First-principles data

Calculations on gaseous Si2H4⁺ (doublet, cation of: disilene) with ωB97X-D3(BJ) yield a Hirshfeld charge on each SiH₂ group of 0.50 e and a sum of Hirshfeld atomic spin populations within each SiH₂ group of 0.50.
With harmonic transition-state theory on rev-vdW-DF2, we obtain for H* + WF₂* → HF* + WF* on Si-terminated tetragonal WSi₂(112) (remark: this method missed its lab check on barriers; the saddle is only one stage's, and another may be higher; DFT didn't follow the whole path) a log10 of the forward rate coefficient in s⁻¹ per surface site at 200 °C, for unit coverages of the reactants of 0.4, a log10 of the forward rate coefficient in s⁻¹ per surface site at 300 °C, for unit coverages of the reactants of 2.6, a log10 of the forward rate coefficient in s⁻¹ per surface site at 400 °C, for unit coverages of the reactants of 4.1 and a log10 of the reverse rate coefficient in s⁻¹ per surface site at 300 °C, for unit coverages of the reacting species of 8.5.
Calculations on a surface Si atom (bonded to 3 N, and to C of the adsorbate; 0.3 Å below the adsorbate-free surface's top heavy atom) beside the adsorbed product of the step SiMe3(NMe2) → SiMe3* + NMe2* on bare β-Si3N4(0001) (coverage 0.67 per nm²) with r2SCAN on r2SCAN+rVV10 geometries (remark: the surface is metastable, as it has a lower form; the product may have lower forms) yield a net Bader charge of the silicon atom in the ground state of 2.97 e and a Bader charge on Si in the core-hole state, including the charge of the hole of 2.69 e.
With ωB97X-D3(BJ), we obtain for gaseous HfF2(OH)2⁺ (doublet, cation of: difluorodihydroxohafnium) a ZPE correction of 0.784 eV, a harmonic wavenumber of the lowest-frequency vibration of 85 cm^-1 and a maximum harmonic vibrational wavenumber of 3798 cm^-1.
With hybrid DFT (HSE06), we obtain for interstitial O in amorphous In-Ga-Zn oxide (In:Ga:Zn = 2:1:2) (at a site where it rests at charge 0 as a peroxide ion, with O bonded to Zn at 1.95 Å, In at 2.14 Å, and O bonded to In at 2.17 Å, In at 2.34 Å, Fermi level at the conduction band minimum, against ½O2) (remark: a learned potential made the glass; not checked against measurements, and a related check on crystals missed; one site in one model) an E^f (q = 0) of 0.91 eV and an E^f (q = -2) of -0.23 eV.
With rev-vdW-DF2, we obtain for an ordered monolayer of the alcohol C8H18O (R-OH → RO* + H*, R = octyl, H* on a surface anion) on pristine (-111) facet of monoclinic-phase HfO₂ (surface density 4.58 molecules per nm², 2 in each cell) (remark: this kind of calculation missed its lab check; protons moved, so the layer isn't quite the equation's product) an adlayer thickness from the outermost atom of the uncoated surface to that of the adsorbates, disregarding hydrogen of 8.8 Å.
With hybrid DFT (HSE06), we obtain for Al replacing Ga, plus added F, near the interface of an amorphous Al₂O₃ layer on amorphous InGaZnO₄ (in the amorphous InGaZnO₄, 0.4 Å away from interface 1) (remark: one site in one model) a net magnetic moment (spin only) in charge state -1 of 0.00 μ_B.
Calculations on an oxygen divacancy (Va(O)–Va(O)) in C-type Sc₂O₃ (most stable configuration of each charge state) with DD-r2SCAN (remark: the supercell may bias an open shell's anisotropy; not checked against measurements) yield a minimum dE_f/dε over defect orientations for biaxial tensile strain in the (001) plane, q = -1, EF at the VBM of -35 meV/%, a biaxial strain coefficient of the defect formation energy ((001) plane, tensile positive), highest value over all orientations, charge state -1, Fermi energy at the valence-band edge of 0 meV/%, a minimum ∂E_form/∂ε over orientations, uniaxial tension along [110] with lateral relaxation, charge state -1, Fermi level at Ev of -37 meV/% and a max ∂E_form/∂ε for [110] uniaxial stress, tension positive, maximum taken over orientations, charge state q = -1, εF = VBM of 18 meV/%.